intermetallic Cs2LiLaBi2 (P3m1) by DFT-r2SCAN → net magnetization 0.0 Bohr magnetons per atom
lanthanum silver arsenide (LaAgAs) (P4/nmm) by DFT-r2SCAN → volume 25 Å³ per atom